1. InGaZnO4 (amorphous), In atom (neighbours O at 2.11, 2.13, 2.19, 2.24 and 2.32 Å; nearest metal Zn at 3.11 Å; 4.28 Å from the defect) at an O vacancy (charge +1; the missing O was bonded to 1 In, 1 Ga and 1 Zn; nearest metals Ga at 1.7 Å, Zn at 2.1 Å, In at 2.4 Å, Zn at 3.0 Å and Ga at 3.5 Å): r²SCAN (remark: a learned potential made the glass; this form is never the stable one in HSE06) net s spin on the atom (in its PAW sphere) 0.002 electrons, net p spin on the atom (in its PAW sphere) 0.000 electrons, net d spin on the atom (in its PAW sphere) 0.000 electrons
2. Ir(111), with a quarter layer of O in fcc hollows (2×2), O atom (in CHO; bonded to C, and to Ir of the surface) of reacted HCHO (split into CHO (on Ir and O) and H (on Ir)), coverage 0.98 per nm²: r²SCAN on r²SCAN+rVV10 geometries (remark: other products may be lower) Bader charge of O (ground state) -1.11 e, Bader charge of O (with the core hole, counting its charge) -0.70 e, adsorbate's gain of Bader electrons with the core hole (which overstates the charge transfer) 0.60
3. WSi2 (tungsten disilicide) (I4/mmm), C11b-type, sheared along [100] on the (010) plane, remaining stresses relaxed to zero: r²SCAN volume change (at 1.4% shear strain) 0.0 %, volume change (at 3.5% shear strain) 0.1 %, volume change (at 7% shear strain) 0.5 %, volume change (at 10.5% shear strain) 1.2 %, volume change (at 14% shear strain) 2.1 %
4. Si-Ge bond-breaking step in wet etching of SiGe (modeled by the SiH(OH)2-GeH3 cluster) by liquid water, associative pathway in pure water, 3 extra explicit H2O: LC-ωPBE-D3(BJ)/SMD//B3LYP-D4 (remark: this method missed its lab check; a lower path may exist; ωB97M-V's barriers for Ge and SiGe are far above those from measured etch rates) Gibbs energy barrier at 25 °C (largest rise from the reactants or any minimum reached first) 92.8 kJ/mol, log10 of the Eyring rate per bond in s⁻¹ (25 °C, in pure water) -3.5
5. isolated neutral Ga–In atom pair, lowest-energy state found, with respect to the isolated atoms: scalar-relativistic MP2 (remark: not checked against measurements) interaction energy (1.4 Å apart) 27.25 eV, interaction energy (1.5 Å apart) 17.43 eV, interaction energy (1.6 Å apart) 11.06 eV, interaction energy (1.8 Å apart) 3.920 eV, interaction energy (2 Å apart) 0.737 eV, interaction energy (2.2 Å apart) -0.634 eV
6. PdP2 (palladium diphosphide) (C2/c): rev-vdW-DF2 volume 17 Å³/atom
7. W(CO)6 on unpassivated MgO(100), intact molecule, surface coverage 0.71 nm^-2: r²SCAN+rVV10 (remark: not checked against measurements) adsorption energy (negative if bound) -0.62 eV
8. 2×1 reconstruction of the clean Si(001) surface, reaction GeH3CH3(g) → GeH2CH3* + H* (dissociative adsorption) at the two atoms of one dimer (bare Si and bare Si), 2.36 nm² supercell: HSE06-D3(BJ)//r²SCAN+rVV10 (remark: not checked against measurements) adsorption energy before reaction (negative if bound) -0.73 eV, reaction energy (from the separated reactants to the product) -2.56 eV
9. Ru (P63/mmc), (20-21) surface, unreconstructed, terrace ending in a close pair of planes, vicinal to (10-10), lowest-energy edge termination in PBEsol, whose least coordinated atom is Ru with 8 neighbours: LDA on rescaled PBEsol geometries (remark: not checked against measurements) surface energy 3.6 J/m2
10. adsorbate-free Mo(110), O atom (in C4O4W; bonded to C, and to 3 Mo of the surface) of the adsorbed product of the step W(CO)5* → W(CO)4* + CO* (earlier: W(CO)6 dissociates at its bond to CO), coverage = 0.89/nm2: r²SCAN on r²SCAN+rVV10 geometries (remark: the product may have lower forms) Bader charge of O (ground state) -1.16 e, Bader charge of O (with the core hole, counting its charge) -0.77 e, adsorbate's gain of Bader electrons with the core hole (which overstates the charge transfer) 0.83
11. SiFI* ⟶ SiF* + I* at the Si-terminated (011) facet of IrSi (lattice constants b < a < c): optB88-vdW//rev-vdW-DF2 (remark: the same calculation in rev-vdW-DF2 missed its lab check; the saddle has no imaginary mode on a rigid slab) activation barrier from the adsorbed reactant 0.51 eV
12. reaction Rh(acac)(cod)* → Rh(cyclo[CH2CH2CHCHCH2CHCHCH])(acac)* + H* on Rh(111) precovered with 10.2 Si per nm², 1.57 nm² cell, acac: acetylacetonate, cod: 1,5-cyclooctadiene: RPBE//rev-vdW-DF2 (remark: the barrier may be far too high, as the path may not begin at the reactant's lowest pose; the surface itself rearranges; only an estimate, as no saddle converged) energy of the transition state relative to the gas-phase reactant 0.15 eV
13. α-cristobalite SiO2(101) with 2.4 OSiMe3 and 2.4 OH per nm², recoil ejection of H from the surface, kick along the outward normal to the H atom, which has 1 H-C bond to the surface and is outermost, 1.63 nm² cell at 0 K, one trajectory after a recoil of 5.152 eV: r²SCAN molecular dynamics force pulling the H back (at 1.83 fs) 4.47 eV/Å, force pulling the H back (at 4.37 fs) 2.60 eV/Å, force pulling the H back (at 8.33 fs) 0.89 eV/Å, force pulling the H back (at 13.99 fs) 0.25 eV/Å, force pulling the H back (at 20.91 fs) 0.04 eV/Å
14. the gas-phase reaction GaH2 → GaH + H: PBE0-D3(BJ) Ga-H distance to the leaving ligand in the reactant 1.580 Å, total Wiberg-Mayer bond order to the leaving ligand 0.95, relaxed force constant of the bond that breaks 196 N/m, Bader charge on the leaving ligand in the reactant -0.38 e, electronic dissociation energy to unrelaxed fragments 184 kJ/mol
15. atomic F on mono-H-terminated Ge(110), adsorbate loading of 0.74 per nm²: rev-vdW-DF2//r²SCAN+rVV10 (remark: not checked against measurements; at best metastable, as a reacted form is lower in r2SCAN+rVV10; a bond of the surface opens) adsorption energy (negative if bound) -3.11 eV, adsorption energy (against half a free F2 molecule) -1.93 eV
16. gas-phase MoO2Cl2(OH2) fragmentation yielding MoO2Cl2 and H2O: r²SCAN-D4//ωB97X-D3(BJ) (remark: not checked against measurements) bond dissociation energy at 0 K 0.32 eV